Formula	Symmetry	Case	Method	Remark	Formation energy [eV]
Rh1 Zn7	Fm-3m	neutral zinc vacancy (next to 12 Zn), 32-atom cell, Rh-rich	HSE	doubtful: it includes the strain energy of another functional's geometry	-0.4
BaPbCl4	P4/mmm	neutral Ba-on-Pb antisite, 24-atom cell, from the pure elements	GGA-PBEsol	-	-4.4
Ba1 C1 F2 Mn1 O3	P63/m	neutral barium vacancy, 48-atom cell, from the pure elements	r2SCAN+rVV10	doubtful: the cell's symmetry or starting geometry may have kept it from a lower structure	7.9
In7 Mg1	Fm-3m	neutral magnesium interstitial, 32-atom cell, Mg-rich	r²SCAN	doubtful	0.7
NdH2O2Cl	P21/m	neutral O vacancy (site 1 of 2), 24-atom cell, from the pure elements	HSE	doubtful: it includes the strain energy of another functional's geometry	4.2
In6N5As	P31m	neutral As-on-In antisite (site 1 of 3), 36-atom cell, from the pure elements	r2SCAN+SOC	doubtful	2.7
Ca3Au2Zn9	C2/m	neutral Au interstitial, 28-atom cell, from the pure elements	GGA-PBEsol	-	0.3
MgIr2In	P4/mmm	neutral Ir-on-In antisite, 32-atom cell, from the pure elements	SevenNet-l3i5 (machine-learned potential)	-	0.8
Al4 Cu3 Ru1	P4/mmm	neutral copper vacancy (site 2 of 3), 32-atom cell, from the pure elements	PET-OMAD-S (machine-learned potential)	-	0.3
B2 uranium arsenide	-	neutral uranium vacancy, 32-atom cell, As-rich	LDA	doubtful: it includes the strain energy of another functional's geometry	-0.6
ordered CdS0.5Se0.5	Pmm2	neutral sulfur vacancy (site 2 of 2), 24-atom cell, from the pure elements	HSE	doubtful: it includes the strain energy of another functional's geometry	3.0
MoZn3	Pm-3m	neutral Zn vacancy, 32-atom cell, Zn-rich	HSE	doubtful: it includes the strain energy of another functional's geometry	2.1
ordered W0.75Mo0.25Ru3	Pmm2	neutral boron interstitial defect, 32-atom cell, from the pure elements	GGA-PBEsol	-	0.0
Rh1 Ru5	R32	neutral carbon interstitial defect, 24-atom cell, Ru-rich	PET-OMAD-S (machine-learned potential)	-	2.1
Hf6NbC7	R-3m	neutral C vacancy (site 4 of 4), 42-atom cell, from the pure elements	HSE	doubtful: it includes the strain energy of another functional's geometry	1.1
KV5S8	C2/m	neutral S vacancy (site 1 of 4), 28-atom cell, from the pure elements	HSE	doubtful: it includes the strain energy of another functional's geometry	2.9
lead palladium oxide (PbPdO2)	Imma	neutral lead vacancy, 32-atom cell, from the pure elements	SevenNet-0 (machine-learned potential)	-	2.6
Cu1 Na1 S1	P63/mmc	neutral antisite sodium on the copper sublattice, 24-atom cell, from the pure elements	GGA-PBEsol	-	0.1
Ge3SSeTe	Cm	neutral Ge interstitial, 24-atom cell, from the pure elements	AM05	doubtful: it includes the strain energy of another functional's geometry	2.2
Al4 Si1 Sr2 Zn3	P-4m2	neutral zinc interstitial, 30-atom cell, from the pure elements	PET-OMat-S (machine-learned potential)	-	1.9
TiPd6Bi	P4/mmm	neutral Ti vacancy, 32-atom cell, from the pure elements	PET-OMAD-S (machine-learned potential)	-	3.6
B5 Ga2 P6 Sb1	R3m	neutral boron vacancy (site 5 of 5), 42-atom cell, from the pure elements	PET-MAD-S 1.6+D3(BJ) (machine-learned potential)	doubtful: a label or description may not fit the structure that was computed	1.0
ordered In0.875Al0.125As	R3m	neutral arsenic vacancy (site 4 of 8), 48-atom cell, from the pure elements	GGA-PBEsol	doubtful	2.4
Al5 Co4 Pt1	P4/mmm	neutral aluminum vacancy (site 1 of 3), 40-atom cell, from the pure elements	GGA-PBEsol	-	3.6
Si5Ge3Sn2	Cm	neutral Sn vacancy (next to 4 Ge), 30-atom cell, from the pure elements	r²SCAN	-	2.7
Fe15 Pd1	Pm-3m	neutral iron vacancy (site 1 of 4), 32-atom cell, Fe-rich	N12	doubtful: it includes the strain energy of another functional's geometry	2.4
Hf3 Pt3 Ti2	P63/mcm	neutral platinum vacancy, 32-atom cell, from the pure elements	GGA-PBEsol	-	4.5
Pt4SSe4Te3	Cm	neutral S-on-Pt antisite (next to 5 Se and 1 Te), 24-atom cell, from the pure elements	HSE	doubtful: it includes the strain energy of another functional's geometry	2.9
LiO	P-6m2	neutral Li vacancy (site 2 of 2), 48-atom cell, O-rich	HSE	doubtful: it includes the strain energy of another functional's geometry	1.5
NaCaCrH6	F-43m	neutral Ca vacancy, 36-atom cell, from the pure elements	SevenNet-l3i5 (machine-learned potential)	-	3.3
Pt1 S10 Sn4	P-3m1	neutral sulfur vacancy (site 2 of 5), 45-atom cell, from the pure elements	PET-OMat-S+D3(BJ) (machine-learned potential)	-	1.7
HfTi3VN5	Cm	neutral Ti vacancy (site 3 of 3), 30-atom cell, from the pure elements	HSE	doubtful: it includes the strain energy of another functional's geometry	0.9